According to r2SCAN+rVV10, a (111) slab of BaTm2Te4 [No. 62] has an E_surf of 0.72 J/m^2.
According to r²SCAN, a (011) slab of Y4Fe3Al16 [No. 6] has an E_surf of 1.39 J/m^2.
At the r2SCAN+rVV10 level, a (107) slab of Ba3Sr4O7 [No. 71] shows an E_surf of 0.60 J/m^2.
According to r²SCAN, a (11-22) slab of LiPd [No. 187] has an E_surf of 1.26 J/m^2.
At the r²SCAN level, the (111) surface of OsAl [Pm-3m] shows an E_surf of 2.69 J/m^2.
At the r2SCAN+rVV10 level, a (010) slab of Al7SbSi16O42(O2)3 [No. 1] shows an E_surf of 0.13 J/m^2.
At the r²SCAN level, a (021) slab of Fe5Ir [No. 65] shows an E_surf of 2.61 J/m^2.
At the r2SCAN+rVV10 level, a (021) slab of Ge2Te2S [No. 36] shows an E_surf of 0.32 J/m^2.
At the r2SCAN+rVV10 level, a (001) slab of HgCdAsBr [No. 51] shows an E_surf of 0.19 J/m^2.
At the r2SCAN+rVV10 level, the (112) surface of BaLa2ZnO5 [I4/mcm] (remark: may be polar) shows an E_surf of 1.56 J/m^2.
According to r²SCAN, a (001) slab of KTa2Nb2O6 [No. 123] has an E_surf of 0.97 J/m^2.
According to r²SCAN, a (10-11) slab of Zr2Ti3Os [No. 166] has an E_surf of 2.21 J/m^2.
At the r²SCAN level, a (102) slab of AuGaTe [No. 14] shows an E_surf of 0.31 J/m^2.
According to r2SCAN+rVV10, a (106) slab of ZnInGeAs3 [No. 122] has an E_surf of 0.79 J/m^2.
At the r²SCAN level, a (211) slab of Zr6Ru7Al16 [No. 225] shows an E_surf of 2.07 J/m^2.
At the r²SCAN level, a (104) slab of La2Mn3ZnGe4 [No. 115] shows an E_surf of 1.06 J/m^2.
At the r²SCAN level, the (12-1) surface of ZrCrMn [Pm] shows an E_surf of 2.07 J/m^2.
According to r²SCAN, the (110) surface of W7Mo24Zn [Fm-3m] has an E_surf of 3.05 J/m^2.
At the r²SCAN level, the (010) surface of CuMg2GaS4 [Pmn21] shows an E_surf of 0.57 J/m^2.
According to r2SCAN+rVV10, a (110) slab of double perovskite Ba2YbTaO6 has an E_surf of 1.67 J/m^2.
At the r2SCAN+rVV10 level, a (0001) slab of Ho2NBr2 [No. 166] shows an E_surf of 0.14 J/m^2.
At the GGA-PBEsol level, a (131) slab of TiTa3Nb2 [No. 65] shows an E_surf of 2.36 J/m^2.
At the r²SCAN level, a (21-31) slab of CeMgPd [No. 189] shows an E_surf of 1.03 J/m^2.
According to r²SCAN, a (100) slab of SiO2 [No. 122] (remark: may be polar) has an E_surf of 3.25 J/m^2. In experiments on SiO2 (amorphous), the mean surface energy is 0.27 J/m² (surface enthalpy).